{"formula": "4H-silicon carbide", "case": "Ni interstitial defect, 4H polytype, neutral, 1e20 defects/cm³, 300 K, relaxation-time approximation", "xc": "r²SCAN + T-matrix and Boltzmann transport", "remark": "this method missed its lab check", "phonon frequency f_50 at 50% of the accumulated κph [THz]": 2.6, "phonon mean free path at 50% cumulative thermal conductivity [nm]": 910}